Compound, System, Method, Remark, Height h of Si above the top atoms of the bare surface [Å], Shortest Si–Ti distance [Å], Shortest Si–Al distance [Å], Bader charge of the silicon atom [e]
Si penetration TS at Al3Ti(110) (Al-terminated), "between the most favorable site in the first 2.15 Å below the surface and the most favorable one 2.15–5 Å down, 1.4 Si atoms/nm²", rev-vdW-DF2, the saddle leads to a state with a displaced host atom, -1.85, 2.46, 2.48, -1.58